With r2SCAN, we obtain for O<sub>8</sub>PbRb<sub>2</sub>Se<sub>2</sub> (space group R-3m) a shear modulus of 19.9 GPa, an E of 51.7 GPa, a ν of 0.30, a ρ<sub>calc</sub> of 5.20 g/cm^3, a bulk modulus of 42.4 GPa and a Ranganathan–Ostoja-Starzewski anisotropy index of 0.19.
With r2SCAN+rVV10, we obtain for FSb<sub>3</sub>Sr<sub>5</sub> (space group I4/mcm) a shear modulus of 24.9 GPa, an E of 61.1 GPa, a ν of 0.22, a ρ<sub>calc</sub> of 4.69 g/cm^3, a bulk modulus of 37.0 GPa and a Ranganathan–Ostoja-Starzewski anisotropy index of 0.19.
With r2SCAN, we obtain for AsHfRh<sub>5</sub> (space group P4/mmm) a shear modulus of 101 GPa, an E of 263 GPa, a ν of 0.30, a ρ<sub>calc</sub> of 12 g/cm^3, a bulk modulus of 223 GPa and a Ranganathan–Ostoja-Starzewski anisotropy index of 0.30.
With r2SCAN, we obtain for ZrAu9 (space group C2/m) a shear modulus of 28.5 GPa, an E of 80.6 GPa, a ν of 0.41, a ρ<sub>calc</sub> of 17.3 g/cm^3, a bulk modulus of 152 GPa and a Ranganathan–Ostoja-Starzewski anisotropy index of 0.90.